{"compound": "AuCuSn2", "space_group": "Pmma", "method": "r²SCAN", "remark": "doubtful: it includes the strain energy of another functional's geometry", "heat of formation [eV atom⁻¹]": -0.04}
{"compound": "Nb2CoAlS2", "space_group": "Pm", "method": "SCAN", "average DOS within approximately ±0.2 eV of the Fermi level [states/eV per atom]": 0.341}
{"compound": "β-Ge3N4", "space_group": "P63/m", "method": "PET-OMAD-S (machine-learned potential)", "bulk modulus K [GPa]": 184, "lab value": "bulk modulus 218 GPa (β)"}
{"compound": "24R-SiC", "space_group": "R3m", "system": "under biaxial strain of +1.5% in the (0001) plane", "method": "optB88-vdW", "electron effective mass m* [m₀]": 0.44, "lab value": "unstrained SiC (phase not stated): electron mass 0.6 m_e"}
{"compound": "SnGeSi8", "space_group": "R3m", "method": "PET-OMAD-S (machine-learned potential)", "heat of formation [eV atom⁻¹]": 0.06}
{"compound": "PtNiGe2", "space_group": "Pmc21", "system": "under biaxial strain of -0.8% in the (001) plane", "method": "PBE", "longest Ge bond length in the first coordination shell [Å]": 2.953, "lattice strain Δd/d0 of the (001) planes [%]": 0.905}
{"compound": "RbAu3O2", "space_group": "P-3m1", "method": "PBE", "average volume per atom [Å³/atom]": 26.9}
{"compound": "In2SeS", "space_group": "P63mc", "method": "PBEsol+D3", "remark": "without LO-TO splitting", "ω_max(Γ) [cm-1]": 281}
{"compound": "NiCuAl2", "space_group": "P4mm", "method": "revTPSS", "average DOS within approximately ±0.2 eV of the Fermi level [states/eV per atom]": 0.313, "average Fermi velocity [10⁵ m/s]": 6.599}
{"compound": "AlSbO4", "space_group": "C2221", "system": "under an applied pressure of 1.5 GPa", "method": "revPBE", "theoretical Eg [eV]": 2.72}
{"compound": "TaSn4S10", "space_group": "P-3m1", "system": "-0.8% uniaxial strain along [1-100]", "method": "rVV10", "lattice parameter a [Å]": 3.654, "c-axis length [Å]": 29.42, "mass per unit volume [g/cm³]": 4.743, "mean nearest-neighbour (NN) spacing [Å]": 2.585, "shortest bond length from S to its first coordination sphere [Å]": 2.545, "longest S bond length in the first coordination shell [Å]": 2.606}
{"compound": "Ga5AlP6", "space_group": "C222", "system": "-2.4% biaxial strain in the (001) plane", "method": "r²SCAN", "remark": "without LO-TO splitting", "ω_max(Γ) [cm-1]": 461}
{"compound": "AgCuCoSn", "space_group": "Pmm2", "system": "+3% shear deformation between [010] and [100]", "method": "PET-MAD-S 1.6 (machine-learned potential)", "E(ε) − E(0) [meV per atom]": 1.913, "shearing stress (τ) [GPa]": 1.375}
{"compound": "Ag3Cu2PdSn2", "space_group": "R3m", "method": "PBE", "remark": "doubtful: it includes the strain energy of another functional's geometry", "heat of formation [eV atom⁻¹]": 0.02}
{"compound": "RuMnO4", "space_group": "Pmmm", "system": "under biaxial strain of -2% in the (001) plane", "method": "PBEsol", "lattice parameter a [Å]": 2.915, "cell parameter along the b axis [Å]": 6.137, "c-axis length [Å]": 6.353, "mass per unit volume [g/cm³]": 6.428, "mean nearest-neighbour (NN) spacing [Å]": 1.876, "shortest bond length from Ru to its first coordination sphere [Å]": 1.896}
{"compound": "PdNi3", "space_group": "Fm-3m", "method": "PBE", "remark": "without LO-TO splitting", "ω_max(Γ) [cm-1]": 225}